First-principles data

gaseous Ti(NH3)⁺ (quartet, cation of: amminetitanium) was studied in PBE0-D3(BJ)//ωB97X-D3(BJ) (remark: the doublet is spin-contaminated, so the true gap may differ much), where its electronic energy of the doublet relative to the quartet equals 0.66 eV.

Within r²SCAN-D4//ωB97X-D3(BJ), gaseous Mo(iPrCp)H2 (name: dihydrido(isopropylcyclopentadienyl)molybdenum) is found to have an electronic energy of the doublet relative to the quartet of 0.21 eV.

gaseous RhOI⁺ (quartet, cation of: iodooxorhodium) was studied in PBE0-D3(BJ)//ωB97X-D3(BJ) (remark: the doublet is spin-contaminated, so the true gap may differ much; a ground state's spin is unsure), where its electronic energy of the doublet relative to the quartet equals 0.07 eV.

gaseous Ir(NH2)⁺ (quartet, cation of: amidoiridium) was studied in B2GP-PLYP-D3(BJ)//ωB97X-D3(BJ) (remark: the doublet is spin-contaminated, so the true gap may differ much), where its electronic energy of the doublet relative to the quartet equals 0.21 eV.

gaseous IrBr⁻ (quartet, anion of: iridium monobromide) was studied in PBE0-D3(BJ)//ωB97X-D3(BJ) (remark: a ground state's spin is unsure), where its electronic energy of the doublet relative to the quartet equals 0.14 eV.

Within B2GP-PLYP-D3(BJ)//ωB97X-D3(BJ), gaseous MoF(NH2)⁺ (quartet, cation of: amidofluoromolybdenum) (remark: the doublet is spin-contaminated, so the true gap may differ much) is found to have an electronic energy of the doublet relative to the quartet of 0.56 eV.

Within PBE0-D3(BJ)//ωB97X-D3(BJ), gaseous MnCl(CO)2⁻ (quartet, anion of: dicarbonylchloromanganese) (remark: the doublet is spin-contaminated, so the true gap may differ much; a ground state's spin is unsure) is found to have an electronic energy of the doublet relative to the quartet of 0.31 eV.

gaseous IrBr3⁺ (quartet, cation of: iridium tribromide) was studied in ωB97M-V//ωB97X-D3(BJ) (remark: a ground state's spin is unsure), where its electronic energy of the doublet relative to the quartet equals 0.03 eV.

Within B2GP-PLYP-D3(BJ)//ωB97X-D3(BJ), gaseous FeBr(CO)2 (name: bromodicarbonyliron) (remark: a ground state's spin is unsure; spin-contaminated) is found to have an electronic energy of the doublet relative to the quartet of -0.14 eV.

Within r²SCAN-D4//ωB97X-D3(BJ), gaseous MoCl3(NCMe)2 (name: bis(acetonitrile)trichloromolybdenum) is found to have an electronic energy of the doublet relative to the quartet of 0.15 eV.

Within r²SCAN-D4//ωB97X-D3(BJ), gaseous MoCp2⁺ (quartet, cation of: bis(cyclopentadienyl)molybdenum) (remark: the doublet is spin-contaminated, so the true gap may differ much) is found to have an electronic energy of the doublet relative to the quartet of 0.49 eV.

Within ωB97M-V//ωB97X-D3(BJ), gaseous TaI⁺ (quartet, cation of: tantalum monoiodide) (remark: the doublet is spin-contaminated, so the true gap may differ much) is found to have an electronic energy of the doublet relative to the quartet of 0.24 eV.

gaseous MnMe(CO)2⁻ (quartet, anion of: dicarbonyl(methyl)manganese) was studied in B2GP-PLYP-D3(BJ)//ωB97X-D3(BJ) (remark: the doublet is spin-contaminated, so the true gap may differ much), where its electronic energy of the doublet relative to the quartet equals 0.20 eV.

Within r²SCAN-D4//ωB97X-D3(BJ), gaseous Ru(NMe2)2⁻ (quartet, anion of: bis(dimethylamido)ruthenium) (remark: a ground state's spin is unsure) is found to have an electronic energy of the doublet relative to the quartet of 0.02 eV.

gaseous TaCl⁺ (quartet, cation of: tantalum monochloride) was studied in B2GP-PLYP-D3(BJ)//ωB97X-D3(BJ) (remark: the doublet is spin-contaminated, so the true gap may differ much), where its electronic energy of the doublet relative to the quartet equals 0.31 eV.

Within r²SCAN-D4//ωB97X-D3(BJ), gaseous RhBr⁺ (quartet, cation of: rhodium monobromide) (remark: the doublet is spin-contaminated, so the true gap may differ much) is found to have an electronic energy of the doublet relative to the quartet of 0.35 eV.